* reactant complex of the gas-phase reaction Si(CH3)2(N(CH3)2)2 + Si(OH)2(OSiH3)2 → Si(CH3)2(N(CH3)2)(OSi(OH)(OSiH3)2) + HN(CH3)2, singlet; second reactant: a molecular model of a geminal silanol; surface modeled: silica: ωB97M-V//ωB97X-D3(BJ) (remark: not checked against measurements) enthalpy at 298 K with respect to the infinitely separated reactants -51.5 kJ/mol
* a 4-layer stack of BN in Ab Ba Ac Ca stacking, sites lettered from the bottom, anions in capitals: HSE06-D3(BJ) on r2SCAN+rVV10 geometries (remark: not checked against measurements) dipole potential step (upper vacuum relative to lower vacuum) 117.9 mV, out-of-plane 2D polarization (positive upward) 1.044 pC/m
* diamond-cubic Ge [Fd-3m], interstitial Si, neutral, 1e20 defects/cm³: HSE06 (partly with r2SCAN force constants) + T-matrix and Boltzmann transport (remark: the same calculation in r2SCAN missed its lab check; from a small supercell, whose images affect the defect strongly) k<sub>L</sub> (T = 300 K, boundary scattering length 20 nm) 6.28 W m-1 K-1, k<sub>L</sub> (T = 300 K, boundary scattering length 100 nm) 11.2 W m-1 K-1, k<sub>L</sub> (T = 300 K, boundary scattering length 1000 nm) 18.7 W m-1 K-1
* amorphous SiO2 on monolayer MoS2, mean line of the regular Mo atoms inside the monolayer MoS2 in a stack: r2SCAN ΔSCF on HSE06+D3(BJ) geometries (remark: one small model of the interface) core-level Mo 3d5/2 binding energy (from the valence band maximum of monolayer MoS2, calibrated to one measured line) 228.54 eV
* elementary step AlClI* → AlCl* + I* at the Al/Co-terminated (110) surface of CoAl: r2SCAN+rVV10//rev-vdW-DF2 (remark: this method puts whole depositions too far uphill; a bond is so stretched that an adsorbate may be little more than its pieces; the slab's lower magnetic state isn't used) energy change of the surface reaction, each species adsorbed on its own -0.17 eV
* Li + Li system (two neutral atoms in free space), lowest electronic state found, relative to the separate atoms: scalar-relativistic LDA (remark: not checked against measurements) potential energy of interaction with the atoms 0.25 Å apart 201.3 eV, potential energy of interaction with the atoms 0.3 Å apart 145.9 eV, potential energy of interaction with the atoms 0.35 Å apart 108.2 eV, potential energy of interaction with the atoms 0.4 Å apart 81.30 eV, potential energy of interaction with the atoms 0.45 Å apart 61.72 eV, potential energy of interaction with the atoms 0.5 Å apart 47.27 eV
* Al<sub>3</sub>Sc(111)/α-quartz SiO<sub>2</sub>(0001) CSL heterointerface (O-terminated SiO<sub>2</sub>) with interstitial B, one solute atom per 0.87 nm², matched at 3:4 surface cells, rotated by 30°, SiO2 strained by 1.7% and 1.7%: GGA-PBEsol (remark: not checked against measurements; an idealized interface, with no sites tried inside the SiO2; the partner has distorted; a lower structure may exist) energy of the solute at its most stable segregation site minus that at an interstitial site in bulk Al<sub>3</sub>Sc -1.78 eV
* the reaction CHCHCHCCHCHO* → CHCHCHCCHCO* + H* on Ir(111): RPBE//rev-vdW-DF2 (remark: not checked against measurements) energy change of the surface reaction, each species adsorbed on its own -0.39 eV
* wurtzite GaN [P63mc], interstitial H, in the lowest form on its migration path: GGA-PBEsol (remark: a rival form or path lies close; not checked against measurements) P<sub>min</sub> (q = +1, E<sub>F</sub> at VBM), lowest principal value of the elastic dipole tensor P<sub>ij</sub> (P > 0 for expansion) 8.2 eV, middle principal elastic dipole moment at charge +1, Fermi level at VBM (sign convention: positive expands the crystal) 8.2 eV, maximum principal elastic dipole, charge +1, E<sub>F</sub> − E<sub>VBM</sub> = 0 (positive for expansion) 9.2 eV
* β-Si<sub>3</sub>N<sub>4</sub>(0001) terminated by 6.0 OH and 6.0 NH per nm², after substitution of 4.0 OH per nm² by F, reaction OH(surface) + 1/2 F2(g) → F(surface) + 1/2 O2(g) + 1/2 H2(g), 1.50 nm² cell: HSE06//r2SCAN+rVV10 (remark: not checked against measurements; the starting surface has a lower form) average reaction energy from zero to this coverage -0.70 eV
* a free-standing (111) film of 5 cation layers cut from polar orthorhombic (Pca21) HfO2, polar axis c, with 5 H2O taken up on each face per 45 Å² cell: r2SCAN+rVV10 (remark: not checked against measurements) CN_eff (cation layer 1 from the polarization's positive face) 6.4, CN_eff (cation layer 2 from the polarization's positive face) 6.5, CN_eff (cation layer 3 from the polarization's positive face) 6.6, CN_eff (cation layer 4 from the polarization's positive face) 6.6, CN_eff (cation layer 5 from the polarization's positive face) 6.6
* low-density amorphous InGaZnO<sub>4</sub> (4.75 g/cm³), O atom (neighbours Ga at 1.85 Å (which has 3 O), Ga at 1.88 Å (4 O), In at 2.27 Å (5 O); 2.92 Å from the defect) at an O vacancy (charge +1; the missing O was bonded to 2 Ga and 1 Zn; nearest metals Ga at 1.7 Å, Ga at 1.9 Å, Zn at 2.3 Å, Ga at 3.6 Å and In at 3.8 Å): HSE06 on r2SCAN geometries (remark: not checked against measurements; a learned potential made the glass; this form is never the stable one in HSE06) one-third of the trace of the ¹⁷O hyperfine tensor -46.2 MHz, ¹⁷O HFC tensor principal value of least magnitude -35.9 MHz, ¹⁷O hyperfine coupling A<sub>yy</sub> (intermediate-magnitude principal value) -36.1 MHz, ¹⁷O hyperfine coupling A<sub>zz</sub> (largest-magnitude principal value) -66.7 MHz
* ZnO, V<sub>Zn</sub>-H<sub>i</sub> complex, charge -1, Cs symmetry, local vibrational mode: the 3rd highest of 5 found about its light atoms, a bend or wag of H across its bond to O: r²SCAN (remark: further local modes may be missing) kinetic energy distribution (KED) fraction for the H atom in the defect 0.91, fractional contribution to the kinetic energy of the mode from one oxygen atom located 0.98 Å from the defect hydrogen 0.07, angle between the c axis and the displacement of the defect H atom 84 °
* bare (001) face of TiSi<sub>2</sub> in the C54 structure (Strukturbericht notation), reaction [C4H9S]* + Hf(NMe2)4 → NMe2* + [C4H9S]Hf(NMe2)3 (Hf(NMe2)4 = tetrakis(dimethylamido)hafnium) at a full inhibitor layer of butanethiol (bound by BuSH → C4H9S* + H*; 5.1 per nm²), less one molecule per cell,, 1.57 nm² cell, gas at 10 Pa: transition-state theory on rev-vdW-DF2//r2SCAN+rVV10 (remark: not checked against measurements; from a constrained structure, not a true saddle; the slab has a lower form; the true top may be higher; with estimated vibrations) log10 of the site-normalised net rate (s⁻¹) at 150 °C, parallel reactions not considered -29.5, log10 of the site-normalised net rate (s⁻¹) at 250 °C, parallel reactions not considered -25.2, log10 of the site-normalised net rate (s⁻¹) at 350 °C, parallel reactions not considered -22.3
* model 2 of the a-SiO<sub>2</sub>/a-InGaZnO<sub>4</sub> interface with a nearby O vacancy and added S, 1.2 Å into the amorphous InGaZnO4 from interface 1: HSE (remark: one site in one model; includes a wider rearrangement of the stack; its depth differs with its charge; this method missed its lab check) (+2/0) charge transition level above the a-InGaZnO<sub>4</sub> VBM 1.50 eV
* F-43m SiGe host with phosphorus incorporated at 3.12% of the germanium lattice positions (7.3×10²⁰ cm⁻³), ordered alloy, periodic array of neutral dopants, at the undoped r2SCAN lattice, no spin-orbit coupling: r²SCAN (remark: not checked against measurements) cell volume times rms matrix element of the dopant potential between conduction states separated by 0.57 Å⁻¹ and lying 0.04 eV from the band edge 6 eV Å³